With GGA-PBEsol, we obtain for a neutral missing Ga atom in GaBa3O5 (I4/mcm, no. 140) (36-atom cell, μ_i = μ_i(pure element)) a defect formation energy of 5.36 eV.
With r²SCAN+D3(BJ), we obtain for a neutral Al vacancy (4-fold site) in Ga5Al2N5P2 (P1) (28-atom cell) (remark: doubtful: the moment doesn't fit the electron count, so bands are partly filled on this k-mesh) a theoretical gap between filled and empty levels of 0.000 eV.
Calculations on the (100) surface of PuSbTe (P4/nmm) (10.7 Å film) with GGA-PBEsol yield a density of states within about 0.2 eV of the Fermi level of 2.743 states/eV per atom, a spin polarisation near the Fermi level of 87.17 % and a largest spin moment on one atom of 4.988 μB.
With r²SCAN, we obtain for the (010) surface of CsTl4I5 (Immm) (10.6 Å film) a surface energy of 0.08 J/m2.
Calculations on In2NiTe4 (C2, no. 5) with GGA-PBEsol yield a density of states within about 0.4 eV of the Fermi level of 0.685 states/eV per atom.
With HSE, we obtain for Sc2SbAsO6 (Pm) a density of 4.321 g/cm³, a mean distance to the nearest neighbour of 1.918 Å, a mean distance from As to its 3 nearest neighbours of 1.801 Å and a mean distance from Sb to its 3 nearest neighbours of 1.991 Å.
Calculations on a neutral missing Te atom (site 2 of 4) in Mo4SSe3Te4 (P1, no. 1) (24-atom cell, μ_i = μ_i(pure element)) with r²SCAN+rVV10 yield a defect formation energy of 2.47 eV.
With r²SCAN, we obtain for the (100) surface of Ba2Sr2P2O (I4/mmm) (12.1 Å film) a surface energy of 0.85 J/m2.
With TM, we obtain for In incorporated on the Ir sublattice in Ir3Ca5O12 (P-62m, no. 189) (1 in every 6 substituted) a density of states within about 0.4 eV of the Fermi level of 0.575 states/eV per atom.
With GGA-PBEsol, we obtain for a thin (110)-oriented layer of Co2TiSc (thickness of about 8 Å, with substitution of the outermost Sc by Y) a density of states within about 0.2 eV of the Fermi level of 0.749 states/eV per atom, a spin polarisation near the Fermi level of 0.23 % and a largest spin moment on one atom of 0.059 μB.
Calculations on In4P3As(11-20) surface (R3m, no. 160) (6.3 Å slab) with HSE yield a theoretical band gap of 1.19 eV.
Calculations on the (101) surface of CaFe2Si2 (I4/mmm) (10.8 Å film) with MACE-MPA-0 (machine-learned potential) yield a surface energy of 1.63 J/m2.
With rev-vdW-DF2, we obtain for Rh3Pt (P63/mmc) a density of states within about 0.2 eV of the Fermi level of 1.863 states/eV per atom.
Calculations on SnHfPb2O6 (R3, no. 146) with HSE yield a theoretical widest gap near the Fermi level of 4.161 eV and a theoretical gap between filled and empty levels of 4.161 eV.
Calculations on the neutral N interstitial in CuRu4Ti5 (P4/m, no. 83) (supercell of 30 atoms) with r²SCAN yield a largest shift of a host atom of 0.430 Å.
Calculations on a neutral Ge antisite on the Co site in CoFe6Ge (R-3m, no. 166) (supercell of 32 atoms) with r²SCAN (remark: doubtful) yield a net spin moment of the cell of 67.84 μB.
With MACE-MPA-0 (machine-learned potential), we obtain for Ti incorporated on the vanadium sublattice in VS (vanadium monosulfide) (P-6m2, no. 187) (1 in every 18 substituted) a substitution energy of -1.14 eV.
Calculations on the (110) surface of Co5Si (P4/mmm) (3.6 Å film) with HSE (remark: doubtful: the cells may be in different spin or electronic states, so their differences needn't come from the stated change) yield a work function of 4.29 eV.
Calculations on Li incorporated on the Si sublattice (site 1 of 3) in 6H-silicon carbide (1 in every 24 substituted) with r²SCAN+rVV10 yield a substitution energy of 5.37 eV.
Calculations on ZrTaS4 (P2/m, no. 10) with r²SCAN+D3(BJ)-ATM+SOC yield a density of states within about 0.4 eV of the Fermi level of 0.379 states/eV per atom.
Calculations on Pd incorporated on the Nb sublattice in A15 triniobium tin (1 in every 24 substituted) with SOGGA yield a density of states within about 0.4 eV of the Fermi level of 0.987 states/eV per atom.
With WC, we obtain for Ru incorporated on the Al sublattice in B2 rhodium aluminide (6.25% Ru-doped) a density of states within about 0.4 eV of the Fermi level of 0.466 states/eV per atom and a spin polarisation near the Fermi level of -10.24 %.
Calculations on Ta substituting for Zr in Ba3Zr2PbO9 (P-3m1) (1 in 6) with MACE-MPA-0 (machine-learned potential) yield a substitution energy of 0.01 eV.
Calculations on Al3Ni3PtRu (Amm2, no. 38) with MACE-MPA-0 (machine-learned potential) yield a volume of 12.8 Å³/atom.
Calculations on Cu2CaO3 (Pmmn, no. 59) with rMS-RPBEl yield a density of states within about 0.4 eV of the Fermi level of 0.275 states/eV per atom.
Calculations on a neutral S antisite on the Se site in Bi4SeS2 (R-3m, no. 166) (28-atom cell, μ_i = μ_i(pure element)) with rev-vdW-DF2 yield a defect formation energy of -0.15 eV.
With rev-vdW-DF2, we obtain for the (010) surface of Rb3LuF6 (C2/m) (6.6 Å film) an ionization energy of 6.10 eV.
With r²SCAN, we obtain for ZnPd2CoSc4 (R-3m, no. 166) an energy of formation of -0.61 eV/atom.
With optPBE-vdW, we obtain for a neutral As antisite on the Ga site (site 2 of 2) in Al5Ga3As8 (Cm, no. 8) (64-atom cell, μ_i = μ_i(pure element)) (remark: doubtful: it includes the strain energy of another functional's geometry) a defect formation energy of 2.08 eV.
With r²SCAN, we obtain for Pt substituting for Rh (next to 1 Au and 6 La) in La6Rh2CoAu (R3) (1 in 8) a density of states within about 0.4 eV of the Fermi level of 0.830 states/eV per atom.
With GGA-PBEsol, we obtain for Sn6InNi4 (I-42m, no. 121) a theoretical band gap of 0.00 eV.
With r²SCAN, we obtain for a neutral Bi antisite on the Ga site (5-fold site) in BiGa3Pt4Sr2 (C222, no. 21) (supercell of 30 atoms) a mean outward shift of the defect site's first shell of neighbours of 0.251 Å and a largest shift of a host atom of 0.323 Å.